Computed values

With r2SCAN, we obtain for an O atom (bonded to 2 Ga and 1 Zn; 2.87 Å from the defect) at interstitial H (charge +1; as a hydroxyl; nearest metals Ga at 2.5 Å, Zn at 2.6 Å, Zn at 2.6 Å, Zn at 2.7 Å and Zn at 2.7 Å) in amorphous indium gallium zinc oxide with an atomic ratio of In:Ga:Zn = 1:3:2 (remark: not checked against measurements; a learned potential made the glass; without the cell's charged background, about 0.2 eV higher per unit of positive charge; with the core hole its sign may differ) a ΔE<sub>B</sub>(O 1s, initial state) with respect to the pristine-film O average of 0.07 eV and an initial-state O 1s core-level binding energy shift relative to the same atom in the defect-free structure of 0.02 eV.

Calculations on an O atom (bonded to 1 In and 2 Ga; 2.75 Å from the defect) at an O vacancy holding two H (charge 0; as two H on metals; the missing O was bonded to 2 In, 1 Ga and 1 Zn; nearest metals In at 1.8 Å, Ga at 2.1 Å, Zn at 2.4 Å, In at 2.4 Å and In at 3.4 Å) in amorphous In-Ga-Zn oxide (In:Ga:Zn = 2:3:1) with r2SCAN (remark: not checked against measurements; a learned potential made the glass; with the core hole its sign may differ) yield a ΔE<sub>B</sub>(O 1s, initial state) with respect to the pristine-film O average of -0.07 eV and an initial-state O 1s core-level binding energy shift relative to the same atom in the defect-free structure of -0.03 eV.

With r2SCAN, we obtain for an O atom (bonded to 2 In, 1 Ga and 1 Zn; 3.34 Å from the defect) at interstitial H (charge +1; as a hydroxyl; nearest metals Zn at 2.5 Å, Zn at 2.5 Å, In at 2.6 Å, In at 2.8 Å and In at 3.1 Å) in amorphous InGaZnO4 (remark: not checked against measurements; a learned potential made the glass; includes a lasting rearrangement of the glass; without the cell's charged background, about 0.2 eV higher per unit of positive charge; with the core hole its sign may differ) a ΔE<sub>B</sub>(O 1s, initial state) with respect to the pristine-film O average of 0.55 eV and an initial-state O 1s core-level binding energy shift relative to the same atom in the defect-free structure of 0.12 eV.

With r2SCAN, we obtain for an O atom (bonded to 2 In and 2 Ga; to 2 In and 1 Ga without the defect; 3.29 Å from the defect) at interstitial H (charge -1; as a hydroxyl; nearest metals Ga at 2.4 Å, Zn at 2.6 Å, Zn at 2.8 Å, In at 2.9 Å and Ga at 3.0 Å) in amorphous indium gallium zinc oxide with an atomic ratio of In:Ga:Zn = 4:2:3 (remark: not checked against measurements; a learned potential made the glass; metals trap two of the electrons, and in HSE06 such forms are almost never as stable as charge +1; without the cell's charged background, about 0.2 eV higher per unit of positive charge; with the core hole its sign may differ) a ΔE<sub>B</sub>(O 1s, initial state) with respect to the pristine-film O average of 0.24 eV and an initial-state O 1s core-level binding energy shift relative to the same atom in the defect-free structure of -0.05 eV.

With r2SCAN, we obtain for an O atom (bonded to 3 Ga; 3.55 Å from the defect) at interstitial H (charge +1; as a hydroxyl; nearest metals Ga at 2.4 Å, Ga at 2.5 Å, Ga at 2.5 Å, Ga at 2.7 Å and Ga at 2.8 Å) in Ga<sub>2</sub>O<sub>3</sub> in the amorphous phase (remark: not checked against measurements; a learned potential made the glass; without the cell's charged background, about 0.2 eV higher per unit of positive charge; with the core hole its sign may differ) a ΔE<sub>B</sub>(O 1s, initial state) with respect to the pristine-film O average of 0.24 eV and an initial-state O 1s core-level binding energy shift relative to the same atom in the defect-free structure of 0.03 eV.

Calculations on an O atom (bonded to 2 Ga and 2 Zn; 3.03 Å from the defect) at an O vacancy holding one H (charge -1; as H on metal; the missing O was bonded to 2 Ga and 1 Zn; nearest metals Ga at 1.6 Å, Ga at 1.7 Å, Zn at 2.1 Å, Zn at 2.6 Å and Zn at 3.5 Å) in amorphous Ga-Zn oxide (Ga:Zn = 1:2) with r2SCAN (remark: not checked against measurements; a learned potential made the glass; metals trap two of the electrons, and in HSE06 such forms are almost never as stable as charge +1; without the cell's charged background, about 0.2 eV higher per unit of positive charge; with the core hole its sign may differ) yield a ΔE<sub>B</sub>(O 1s, initial state) with respect to the pristine-film O average of 0.35 eV and an initial-state O 1s core-level binding energy shift relative to the same atom in the defect-free structure of 0.10 eV.

With r2SCAN, we obtain for an O atom (bonded to 2 In and 1 Ga; 3.42 Å from the defect) at an O vacancy holding one H (charge +1; as H on metal; the missing O was bonded to 3 In and 1 Zn; nearest metals Zn at 1.9 Å, In at 2.1 Å, In at 2.5 Å, In at 2.6 Å and Zn at 3.5 Å) in amorphous indium gallium zinc oxide with an atomic ratio of In:Ga:Zn = 2:1:1 (remark: not checked against measurements; a learned potential made the glass; without the cell's charged background, about 0.2 eV higher per unit of positive charge; with the core hole its sign may differ) a ΔE<sub>B</sub>(O 1s, initial state) with respect to the pristine-film O average of 0.04 eV and an initial-state O 1s core-level binding energy shift relative to the same atom in the defect-free structure of 0.16 eV.

With r2SCAN, we obtain for an O atom (bonded to 2 In and 1 Ga; to 3 In and 1 Ga without the defect; 2.54 Å from the defect) at interstitial H (charge +1; as a hydroxyl; nearest metals Zn at 2.5 Å, In at 2.7 Å, Zn at 2.7 Å, In at 2.8 Å and Zn at 2.8 Å) in amorphous indium gallium zinc oxide with an atomic ratio of In:Ga:Zn = 3:1:1 (remark: not checked against measurements; a learned potential made the glass; without the cell's charged background, about 0.2 eV higher per unit of positive charge; with the core hole its sign may differ) a ΔE<sub>B</sub>(O 1s, initial state) with respect to the pristine-film O average of -0.04 eV and an initial-state O 1s core-level binding energy shift relative to the same atom in the defect-free structure of -0.02 eV.

With r2SCAN, we obtain for an O atom (bonded to 3 In and 1 Zn; 2.65 Å from the defect) at interstitial H (charge -1; as H on metal; nearest metals In at 1.9 Å, In at 1.9 Å, Zn at 2.8 Å, Zn at 2.9 Å and In at 3.1 Å) in amorphous In-Zn mixed oxide with a molar In-to-Zn ratio of 5:1 (remark: not checked against measurements; a learned potential made the glass; usually not the lowest form at this charge; includes a lasting rearrangement of the glass; without the cell's charged background, about 0.2 eV higher per unit of positive charge; with the core hole its sign may differ) a ΔE<sub>B</sub>(O 1s, initial state) with respect to the pristine-film O average of -0.14 eV and an initial-state O 1s core-level binding energy shift relative to the same atom in the defect-free structure of -0.05 eV.

With r2SCAN, we obtain for an O atom (bonded to 1 In, 1 Ga and 1 Zn; 3.78 Å from the defect) at interstitial H (charge -1; as a hydroxyl; nearest metals Zn at 2.4 Å, Zn at 2.4 Å, Ga at 3.1 Å, In at 3.4 Å and Ga at 3.4 Å) in amorphous indium gallium zinc oxide with an atomic ratio of In:Ga:Zn = 1:1:4 (remark: not checked against measurements; a learned potential made the glass; metals trap two of the electrons, and in HSE06 such forms are almost never as stable as charge +1; without the cell's charged background, about 0.2 eV higher per unit of positive charge; with the core hole its sign may differ) a ΔE<sub>B</sub>(O 1s, initial state) with respect to the pristine-film O average of -0.39 eV and an initial-state O 1s core-level binding energy shift relative to the same atom in the defect-free structure of -0.03 eV.

Calculations on an O atom (bonded to 4 In; 3.21 Å from the defect) at an O vacancy (charge 0; the missing O was bonded to 4 In; nearest metals In at 1.9 Å, In at 2.1 Å, In at 2.3 Å, In at 3.0 Å and Ga at 3.2 Å) in amorphous In-Ga mixed oxide with a molar In-to-Ga ratio of 3:1 with r2SCAN (remark: not checked against measurements; a learned potential made the glass; it may ionize in a larger cell; with the core hole its sign may differ) yield a ΔE<sub>B</sub>(O 1s, initial state) with respect to the pristine-film O average of 0.08 eV and an initial-state O 1s core-level binding energy shift relative to the same atom in the defect-free structure of -0.11 eV.

With r2SCAN, we obtain for an O vacancy holding one H (charge -1; with two electrons trapped on metals) in amorphous indium gallium zinc oxide with an atomic ratio of In:Ga:Zn = 5:1:3 (remark: not checked against measurements; a learned potential made the glass; without the cell's charged background, about 0.2 eV higher per unit of positive charge; with the core hole its sign may differ; most sites may ionize in a larger cell; most sites are probably less stable than at charge +1) an O 1s core-level shift ΔE<sub>B</sub> in the initial-state approximation, averaged over all O within 4 Å of the defect and referenced to those atoms without the defect (mean value for 6 sites) of -0.12 eV, an initial-state chemical shift of the O 1s binding energy (average for neighbouring O atoms up to 4 Å from the defect, relative to their own defect-free values, lower end of the range over 6 sites) of -0.18 eV and a highest of 6 per-site averages of the initial-state O 1s XPS binding energy shift for oxygen within 4 Å of the defect, with respect to the same atoms in its absence of -0.05 eV.